{"compound": "Sr4TaTi3O12", "space_group": "Im-3m", "system": "neutral Ti-on-Sr antisite, 40-atom cell, from the pure elements", "method": "GAM", "remark": "doubtful: it includes the strain energy of another functional's geometry", "formation energy E_f [eV]": 5.6}
{"compound": "InN2Sc", "space_group": "Pmc2_1, no. 26", "system": "point defect In_Sc×, 32-atom cell, from the pure elements", "method": "DFT-r2SCAN", "formation energy E_f [eV]": 3.7}
{"compound": "Hf4TaC5", "space_group": "R-3m", "system": "neutral Ta-on-Hf antisite (site 1 of 2), 30-atom cell, from the pure elements", "method": "PET-MAD-S 1.6 (machine-learned potential)", "formation energy E_f [eV]": 0.5}
{"compound": "Cu5AlP", "space_group": "P4/mmm", "system": "neutral H interstitial, 28-atom cell, from the pure elements", "method": "DFT-PBEsol", "formation energy E_f [eV]": 0.3}
{"compound": "AuC2SnZr4", "space_group": "P-6m2, no. 187", "system": "point defect H_i×, 32-atom cell, from the pure elements", "method": "DFT-PBEsol", "formation energy E_f [eV]": 0.1}
{"compound": "Ge3Ir4La2Rh", "space_group": "P-4m2, no. 115", "system": "point defect V_La×, 30-atom cell, from the pure elements", "method": "DFT-r2SCAN", "formation energy E_f [eV]": 4.9}
{"compound": "FeHfInRh", "space_group": "F-43m, no. 216", "system": "point defect V_Rh×, 32-atom cell, from the pure elements", "method": "PET-OMat-S (machine-learned potential)", "formation energy E_f [eV]": 2.1}
{"compound": "Mg3HgZn4Te8", "space_group": "P3m1", "system": "neutral Zn-on-Mg antisite (site 2 of 3), 48-atom cell, from the pure elements", "method": "DFT-r2SCAN", "formation energy E_f [eV]": 1.0}